Task: estimate the MS-B86bl result for LiAlO2 (P63/mmc) (at 8 GPa).
Answer: reciprocal of the direction-averaged inverse hole effective mass 1.241 mₑ

Q: What does DFT (PBEsol) give for AlSiTaO6 (P42nm)?
A: The reciprocal of the direction-averaged inverse hole effective mass is 1.683 mₑ.

Task: estimate the HSE06 hybrid DFT result for cubic AlNi4Nb (F-43m).
Answer: frequency of the lowest Γ-point optical mode (negative values denote imaginary frequencies) -133.4 cm-1

Task: estimate the DFT (PBEsol) result for K4Na2SbBi (P-6m2).
Answer: formation energy per atom -0.42 eV/atom

Task: estimate the HSE06 hybrid DFT result for trigonal Sn2InAuCu (P3m1) (remark: without LO-TO splitting).
Answer: highest Γ-point phonon frequency 185 cm-1

Task: estimate the DFT (PBEsol) result for Zr2Ni4GaSb (P-3m1) (-2% uniaxial strain along [1-100]).
Answer: electronic density of states near the Fermi level (within about 0.2 eV) 0.542 states/eV per atom, ΔE vs. the undeformed cell 3.804 meV atom⁻¹ and applied uniaxial stress (σ > 0 for tension) -4.111 GPa

Q: What does M08-HX give for BaSrHfS4 (Cmmm) (+1% biaxial strain in the (001) plane)?
A: The calculated Eg^dir is 3.996 eV.

Q: What does r2SCAN meta-GGA give for orthorhombic CdZnPt8Mg6 (Cmmm)?
A: The formation energy per atom is -0.82 eV/atom.

Q: What does optPBE-vdW give for rhombohedral Zn2Hg3S5 (R3m) (ε_biax = -1% in the (11-20) plane)?
A: The ΔE vs. the undeformed cell is 1.449 meV atom⁻¹ and the average in-plane stress (tensile positive) is -0.872 GPa.

Task: estimate the DFT (PBEsol) result for orthorhombic CoCdF5 (Immm) (strained +1.2% in shear between [010] and [001]).
Answer: electronic density of states near the Fermi level (within about 0.2 eV) 0.679 states/eV per atom, largest single-site spin moment (m_max) 2.975 Bohr magnetons, ΔE vs. the undeformed cell 0.039 meV atom⁻¹ and shearing stress 0.107 GPa

Task: estimate the evGW0@r²SCAN result for orthorhombic C2N2S (Pbca) (ε_biax = +3% in the (100) plane).
Answer: calculated energy gap 7.60 eV

Task: estimate the HSE06 hybrid DFT result for rhombohedral Zn2Sn3SeTe4 (R3m) (remark: doubtful: it includes the strain energy of another functional's geometry).
Answer: formation energy per atom -0.28 eV/atom